DFT results

With r²SCAN+rVV10//rev-vdW-DF2, we obtain for the reaction CH2CHCHCH2O* → CH2CHCHCH2* + O* on Ru(10-11) (remark: the same calculation in rev-vdW-DF2 missed its lab check) an activation barrier from the adsorbed reactant of 0.82 eV.